First-principles data

rSCAN gives the (100) facet of tetragonal LaCu$_{2}$Si$_{2}$ (I4/mmm) (6.2 Å film) a workfunction of 3.99 eV.
DFT-PBEsol predicts that the (010) surface of TaVNbWO8 (Imm2) (10.2 Å film) has a density of states within about 0.2 eV of the Fermi energy of 0.527 states/eV per atom.
DFT-r2SCAN predicts that bismuth substituting for tungsten in hexagonal NbWSe$_{4}$ (P$\bar{6}$m2) (1 in 4) (remark: doubtful: it includes the strain energy of another functional's geometry) has a substitution energy of 3.91 eV.
DFT-PBE gives the (010) surface of HfZrSi2 (P21/m) (7.6 Å film) a surface energy σ of 1.82 J m⁻².
EAM (force field) gives the (0001) facet of 2H-elemental silver (12.0 Å film) a surface energy σ of 0.62 J m⁻². Experimentally, Ag (Fm-3m) has a mean surface energy of 1.13 J/m².
DFT-r2SCAN gives the (110) facet of orthorhombic GaAlP$_{2}$ (Pmc2$_{1}$) (10.0 Å film) a surface energy σ of 0.85 J m⁻².
DFT (LDA) predicts that the (11$\bar{2}$0) facet of trigonal Na$_{2}$PtC$_{2}$ (P$\bar{3}$m1) (6.8 Å film) (remark: doubtful) has a workfunction of 3.94 eV.
DFT-r2SCAN predicts that monoclinic SnAu$_{2}$Ag$_{4}$In$_{5}$ (Cm) has a mass density of 9.807 g/cm3, an avg. NN distance r$_{NN}$ of 2.841 Å, a cell length a of 9.340 Å, a b of 5.945 Å, a length of lattice vector c of 9.669 Å and a ∠(a, c) of the conventional cell of 106.7 degrees.